amorphous-phase InGaZnO4, O atom (bonded to 1 In and 3 Zn; 3.01 Å from the defect) at an O vacancy holding two H (charge +2; as one H on metal and a hydroxyl; the missing O was bonded to 3 In and 1 Ga; nearest metals In at 2.1 Å, In at 2.2 Å, Ga at 2.3 Å, In at 2.4 Å and Ga at 3.4 Å); HSE06 on r2SCAN geometries (remark: such values missed their lab check; a learned potential made the glass); ¹⁷O NMR quadrupolar coupling parameter C_Q: 1.16 MHz